DFT results

According to optB86b-vdW, a bilayer of GaSe-type GaInS2 (S-In-Ga-S from the bottom) on ZrS2 midway between AbC AbbA and AbC BccB stacking (sites lettered from the bottom, anions in capitals, strained to a common lattice) (remark: not checked against measurements) has an energy relative to AbC AbbA stacking of 20.22 meV per unit cell, a vdW gap d_vdW (atomic plane to atomic plane) of 3.088 Å and a Δφ (electrostatic potential in vacuum, above minus below) of 403.8 mV.
At the optB86b-vdW level, a bilayer of GaSe-type GaInS2 (S-Ga-In-S from the bottom) on SnSe2 midway between AbC AbbA and AbC BccB stacking (sites lettered from the bottom, anions in capitals, strained to a common lattice) (remark: not checked against measurements; sensitive to the choice of valence shells) shows an energy relative to AbC AbbA stacking of 20.29 meV per unit cell and a vdW gap d_vdW (atomic plane to atomic plane) of 3.179 Å.
According to optB86b-vdW, a bilayer of GaSe-type GaInSe2 (Se-Ga-In-Se from the bottom) on SnSe2 midway between AbC AbbA and AbC BccB stacking (sites lettered from the bottom, anions in capitals, strained to a common lattice) (remark: not checked against measurements; sensitive to the choice of valence shells) has an energy relative to AbC AbbA stacking of 24.34 meV per unit cell and a vdW gap d_vdW (atomic plane to atomic plane) of 3.194 Å.
At the LDA level, a bilayer of GaSe-type Ga2SeTe (Se-Ga-Ga-Te from the bottom) on ZrSe2 midway between AbC AbbA and AbC BccB stacking (sites lettered from the bottom, anions in capitals, strained to a common lattice) (remark: not checked against measurements; rough, as the gap is nearly or fully closed) shows an energy relative to AbC AbbA stacking of 34.94 meV per unit cell, a vdW gap d_vdW (atomic plane to atomic plane) of 3.082 Å and a Δφ (electrostatic potential in vacuum, above minus below) of 512.8 mV.